Computed values

Within hybrid DFT (HSE06), the (010) surface of caesium dinitramide (CsN3O4) in Pca21 (O termination above N, from the bulk band edges) is found to have an ionization potential of 7.81 eV.
Within DFT (r2SCAN), the (010) surface of RbLiF2 in C2/c (ending in 2 Li over F, from the bulk band edges) is found to have an electron affinity of -0.17 eV.
Within hybrid DFT (HSE06), the N_O-N_O complex in wurtzite zinc monoxide is found to have a binding energy (positive if they attract) (N_O(+1) + N_O(+1) → N_O–N_O(+2)) of 3.70 eV, a binding energy (positive if they attract) (N_O(-1) + N_O(0) → N_O–N_O(-1)) of 0.39 eV and a binding energy (positive if they attract) (N_O(-1) + N_O(-1) → N_O–N_O(-2)) of -0.47 eV.
Within DFT (r2SCAN), the (103) surface of Cu2BeSnSe4 in I-4 (ending in Se over Be) is found to have a work function of 5.44 eV.
The (011) surface of Cu3Nb(PO4)4 in Pm (2 O termination above P and, on the other side, O termination above O and P) was studied in DFT (r2SCAN), where its mean surface energy equals 0.49 J/m² and its mean tensile surface stress averaged over directions equals -0.2 N/m.
The random-alloy phase of ScxTi1−xN (x = 0.733) in Fm-3m was studied in DFT (r2SCAN) (remark: Its Ti was calculated without spin, though such an ion may have a moment. In our three tests the state with spin was the lower, so these values may be a wrong state's), where its mean nearest neighbour distances (Sc–N) equals 2.22 Å and its mean nearest neighbour distances (Ti–N) equals 2.17 Å.
Within DFT (r2SCAN), the (10-11) surface of BaGdO2 in R-3m (a half-occupied layer of Gd termination above O) is found to have a work function of 2.63 eV.
The (11-1) surface of AgGaSeS in Cc (S termination above Ga, from the bulk band edges) was studied in DFT (r2SCAN), where its electron affinity equals 4.79 eV.
Within DFT (r2SCAN), paired In-on-Zr and Zr-on-In antisites in Zr5Rh2In4 in Pbam (charge: 0) is found to have an energy to exchange two nearby atoms of 2.00 eV.
Within r²SCAN with HSE06 band edges, the point defect S_O in Li4WO5 in P-1 (Wyckoff position 2i (0.17, 0.81, 0.57), at the chemical potential limit that most favours the defect) (remark: further charges may be stable) is found to have a formation energy with Fermi level in mid gap of 1.90 eV.
Within r²SCAN with HSE06 band edges, the point defect Sn_In in CuZn3InS5 in P1 (Wyck. 1a, frac. coords. 1.0 0.6 0.2) is found to have a unpaired electrons (charge +1) of 0.00, a unpaired electrons (charge 0) of 1 and a unpaired electrons (charge -1) of 0.00.
Interstitial H in Zn3O(SO4)2 in P21/m (in the growth that favours it most) was studied in r²SCAN with HSE06 band edges, where its formation energy with Fermi level at valence band top (charge +1) equals -1.75 eV and its formation energy with Fermi level at valence band top (charge -1) equals 5.98 eV.
The (010) surface of Mn5Fe3 in Cmmm (ending in 4 Mn over MnFe3 and, on the other side, ending in MnFe3 over 4 Mn) was studied in DFT (r2SCAN), where its mean surface energy equals 2.21 J/m² and its mean tensile surface stress averaged over directions equals -0.2 N/m.
Within r²SCAN+rVV10, the (001) surface of C12H8Ag2FeN8 in C2/c (a half-occupied layer of Ag termination above CH, from the bulk band edges) is found to have an electron affinity of 3.27 eV.
Within DFT (r2SCAN), the (02-21) surface of Sr3EuRhO6 in R-3c (O (out of SrEuO2) termination above O, Sr2Rh, O, O and SrEuO2, from the bulk band edges) is found to have an ionization potential of 3.68 eV.
The neutral point defect V_O in Ca2Ti3O8 in C2/m (4i, frac. coords. 0.1 0 0.41, μ_O at the O-rich limit) was studied in DFT (r2SCAN), where its defect formation energy equals 6.00 eV.
Within r²SCAN with HSE06 band edges, the point defect O_F in barium fluorogermanate (BaGeF6) in R-3m is found to have an emission width at 300 K (hole capture at charge -1) of 0.83 eV.
The neutral point defect V_Zn in dizinc titanate (Zn2TiO4) in P4322 (lattice site 4a (0 0.24 0), μ_Zn at the Zn-rich limit) was studied in DFT (r2SCAN), where its unrelaxed formation energy equals 6.51 eV.
The (110) surface of double perovskite Ba2NiMoO6 (2 O termination above Ba2NiMoO2, from the bulk band edges) was studied in r²SCAN+U, where its ionization potential equals 6.30 eV.
Within hybrid DFT (HSE06), the (20-1) surface of Cu2ZrTe2Se in C2/m (ending in Se over Te, from the bulk band edges) is found to have an ionization potential of 4.86 eV.
The point defect S_As in MgAs2 in I4122 was studied in r²SCAN with HSE06 band edges, where its emission width at 300 K (hole capture at charge 0) equals 0.43 eV.
The V_Hf-F_O complex in ordered Hf0.5Zr0.5O2 in Pc (ordered mixed crystal) was studied in DFT (r2SCAN) (remark: F_O–v_Hf(+1) can rearrange into a lower defect; the host may rearrange around F_O–v_Hf(+1); F_O–v_Hf can rearrange into a lower defect; v_Hf(0) can rearrange into a lower defect; the host may rearrange around v_Hf(0); v_Hf can rearrange into a lower defect), where its binding energy (positive if they attract) (F_O(+1) + v_Hf(0) → F_O–v_Hf(+1)) equals 0.53 eV.
Within r²SCAN with HSE06 band edges, the point defect Cr_Pd in BaPd(PO4)2 in C2/m (chemical potential limit: equilibrium with host decomposition phases) (remark: further charges may be stable) is found to have a formation energy with Fermi level at valence band top (charge +2) of -0.90 eV, a formation energy with Fermi level at valence band top (charge +1) of -0.95 eV, a formation energy with Fermi level at valence band top (charge 0) of -0.05 eV and a formation energy with Fermi level at valence band top (charge -1) of 1.86 eV.
A random alloy of Cd0.886Zn0.114Se in P63mc was studied in r²SCAN+rVV10, where its mixing energy equals 4.0 meV/atom, its interaction parameter equals 0.080 eV per shared site, its density equals 5.59 g/cm³ and its volume above Vegard's law equals -0.1 %.
The (010) surface of AuV2S4 in Imm2 (2 S termination above 2 V and, on the other side, Au termination above 2 S) was studied in DFT (r2SCAN), where its mean surface energy equals 0.80 J/m² and its mean tensile surface stress averaged over directions equals 1.1 N/m.
The (010) surface of double perovskite Sr2YOsO6 (O termination above O and Sr, from the bulk band edges) was studied in hybrid DFT (HSE06), where its ionization potential equals 5.57 eV.
Within DFT (r2SCAN), the (010) surface of YCuZn in C2/m (YCuZn termination above YCuZn) is found to have a work function of 3.74 eV.
The (100) surface of Ca2Pd2Si in Fdd2 (a half-occupied layer of Si termination above Ca) was studied in DFT (r2SCAN), where its tensile surface stress averaged over directions equals 1.2 N/m.
Within DFT (r2SCAN), the (110) surface of ZrCr2 in Cmcm (Zr2Cr termination above 2 Cr) is found to have a moment within spheres of topmost atoms (Cr) of 3.38 μB.
The point defect V_Ta in M'-lutetium orthotantalate was studied in r²SCAN with HSE06 band edges (remark: further charges may be stable), where its transition level above valence band (0/-1) equals 2.15 eV, its transition level below conduction band (0/-1) equals 3.61 eV, its transition level above valence band (-1/-5) equals 2.66 eV and its transition level below conduction band (-1/-5) equals 3.09 eV.
The (01-12) surface of Pd3CuAl4 in R3 (ending in Pd (out of PdAl) over Al, Al, PdAl and Pd and, on the other side, ending in Al (out of PdAl) over Cu) was studied in DFT (r2SCAN), where its mean surface energy equals 1.79 J/m² and its mean tensile surface stress averaged over directions equals 1.2 N/m.
Within r²SCAN with HSE06 band edges, the point defect V_P in Mg2SnGeP4 in I-4 (at the allowed chemical potentials that minimize its formation energy) is found to have a formation energy with Fermi level at valence band top (charge -3) of 8.58 eV.